DFT results

crystal & system & functional & remark & layer-resolved out-of-plane cation–anion polar shift (cation layer 1) [Å] & layer-resolved out-of-plane cation–anion polar shift (cation layer 2) [Å] & layer-resolved out-of-plane cation–anion polar shift (cation layer 3) [Å] & layer-resolved out-of-plane cation–anion polar shift (cation layer 4) [Å] & layer-resolved out-of-plane cation–anion polar shift (cation layer 5) [Å] \\
\hline
Ru/o-Hf0.5Zr0.5O2/Ru stack in short circuit ((111)-oriented Pca2_1 film, (0001)-oriented metal) & 6 cation planes thick, ordered alloy, hcp Ru strained to fit the film, abrupt single-domain model, polarization counted from cubic fluorite, with 1 O removed for each outermost cation at its top interface, polarized toward the top interface, planes counted from the interface that the polarization points away from & r²SCAN+rVV10 & not checked against measurements & 0.13 & 0.16 & 0.15 & 0.15 & 0.14 \\